Simulation summary

ordered PtS₁.₂₅Te₀.₇₅ [#6] was studied in rVV10, where its formation energy per atom equals -0.38 eV per atom.